Crystal; Symmetry; Case; Theory; Remark; Result
FeSi-type RuSi; P213; Pd substituting for Si, 1 in 16; HSE06; doubtful: it includes the strain energy of another functional's geometry; substitution energy 3.77 eV
ZrPd2Cu; Pmmn, No. 59; Hf_Zr defect, site fraction 1/8; HSE06; -; substitution energy -0.04 eV
(001)-oriented Ti2Cr2C3 surface; C2/m, No. 12; 4.8 Å slab; HSE06; doubtful: a missing or small moment may come from starting with too little spin, or none; workfunction 4.23 eV
In5S7; C2/m; Se substituting for S (site 3 of 4), 1 in 21; PBEsol; -; DOS within ~0.4 eV of E_F 0.153 states/eV per atom
NbWPtAl5; Pmm2, No. 25; -; PBEsol; -; calculated E_g 0.00 eV
(100)-oriented Nb2CuSi2 surface; Immm, No. 71; 7.3 Å slab; r2SCAN; -; workfunction 4.32 eV
Cu8Al; I4/mmm, No. 139; -; TM; -; DOS within ~0.2 eV of E_F 0.330 states/eV per atom
Ca3MgO4; P4/mmm, No. 123; N_O defect (next to 6 Ca), site fraction 1/16; r2SCAN; -; "lattice constant a 3.351 Å; lattice constant c 9.282 Å; average distance from the impurity site to the 6 nearest atoms 2.412 Å; change in average atomic volume 0.898 %"